Formula & Symmetry & Theory & Energy of the cheapest swap of two unlike atoms [eV] \\
\hline
CuHgInTe3 & Cm & r2SCAN+rVV10 & 0.09 \\